Within SCAN, MgZn2Te3 (P3m1) (remark: doubtful: it includes the strain energy of another functional's geometry) is found to have a formation energy of -0.6 eV per atom.